Calculated properties

PBEsol on HSE06 geometries gives the complex formed by N-site As and Ga-site Mn in wurtzite GaN (q = +2, S = 1, approx. C3v) a summed spin population Σρ(As) of -0.02 electrons, a summed spin population Σρ(Ga) of 0.12 electrons, a summed spin population Σρ(Mn) of 1.84 electrons and a summed spin population Σρ(N) of 0.07 electrons.
PBEsol on HSE06 geometries gives interstitial Ti in zinc-blende GaAs (space group F-43m) (charge +2, spin 1, about C3v symmetry) a summed spin population Σρ(As) of 0.33 electrons, a summed spin population Σρ(Ga) of 0.24 electrons and a summed spin population Σρ(Ti) of 1.44 electrons.